| compound | method | remark | ΔE$_{rxn}$ (species adsorbed separately) [eV] |
|---|---|---|---|
| H$_2$_ads + Br_ads -> HBr_ads + H_ads on TaSi$_2$(10$\bar{1}$2) (Si-terminated) | RPBE//rev-vdW-DF2 | not checked against measurements | 0.83 |